## NaCaF3 (space group R3c)
r2SCAN+rVV10 results
net magnetic moment μ: 0.00 μB per atom

## BaSrSnSeS3 (space group Ama2)
r2SCAN+rVV10 results
net magnetic moment μ: 0.00 μB per atom

## HfZnAl2 (space group I4/mmm)
r2SCAN results
net magnetic moment μ: 0.00 μB per atom

## GaZrS3 (space group R3m)
r2SCAN+rVV10 results
net magnetic moment μ: 0.00 μB per atom

## SrPd2Be2 (space group I4/mmm)
r2SCAN results
net magnetic moment μ: 0.00 μB per atom

## Cs2AgCl3 (space group Immm)
r2SCAN+rVV10 results
net magnetic moment μ: 0.00 μB per atom

## cinnabar-type HgSe (space group P3121)
r2SCAN+rVV10 results
net magnetic moment μ: 0.00 μB per atom

## NaBaCeSbO6 (space group F-43m)
r2SCAN+rVV10 results
net magnetic moment μ: 0.00 μB per atom

## α-Hg3S2Cl2
r2SCAN results
net magnetic moment μ: 0.00 μB per atom

## Mg3CAs (space group Pm-3m)
r2SCAN results
remark: the magnetic order is undecided
net magnetic moment μ: 0.11 μB per atom

## CaB3C3 (space group P-62m)
r2SCAN+rVV10 results
net magnetic moment μ: 0.00 μB per atom

## NaCd4As3 (space group P4/mmm)
r2SCAN results
net magnetic moment μ: 0.00 μB per atom

## ZrTi2O6 (space group I-42d)
r2SCAN results
net magnetic moment μ: 0.00 μB per atom

## Bi2O3 (space group R32)
r2SCAN results
net magnetic moment μ: 0.00 μB per atom

## Sn2ClF3 (space group P213)
r2SCAN results
net magnetic moment μ: 0.00 μB per atom

## ScMoB3 (space group Cmcm)
r2SCAN results
net magnetic moment μ: 0.00 μB per atom

## Rb2Bi2S3F2 (space group C2/m)
r2SCAN+rVV10 results
net magnetic moment μ: 0.00 μB per atom

## Be6CH4Cl12 (space group I-43m)
r2SCAN+D3 results
net magnetic moment μ: 0.00 μB per atom

## TlBiO2 (space group Pmm2)
HSE06 results
net magnetic moment μ: 0.00 μB per atom

## ThGeMoO7 (space group R3m)
r2SCAN results
net magnetic moment μ: 0.00 μB per atom

## wurtzite AlSb
HSE06 results
net magnetic moment μ: 0.00 μB per atom

## Zr2AsTe2 (space group R-3m)
rev-vdW-DF2 results
net magnetic moment μ: 0.00 μB per atom

## AuTl2As (space group P63/mmc)
PBEsol results
net magnetic moment μ: 0.00 μB per atom

## famatinite (Cu3SbS4)
r2SCAN+rVV10 results
net magnetic moment μ: 0.00 μB per atom

## SrPr4Pt5 (space group Cmcm)
BEEF-vdW results
remark: 4f moments left out
net magnetic moment μ: 0.00 μB per atom

## B2TeO6 (space group P-3)
r2SCAN+rVV10 results
net magnetic moment μ: 0.00 μB per atom

## LuSBr (space group R-3m)
r2SCAN results
net magnetic moment μ: 0.00 μB per atom

## Pd3AuTl2Se (space group P4/nmm)
r2SCAN+rVV10 results
net magnetic moment μ: 0.00 μB per atom

## Li4CuCl3 (space group Pm-3m)
r2SCAN+rVV10 results
net magnetic moment μ: 0.00 μB per atom

## YScRh2B4 (space group Pmn21)
PBE results
net magnetic moment μ: 0.00 μB per atom

## RbNaBe2(BO3)2 (space group P-3m1)
HSE06 results
net magnetic moment μ: 0.00 μB per atom

## Rb3CrN3 (space group P-1)
r2SCAN results
net magnetic moment μ: 0.00 μB per atom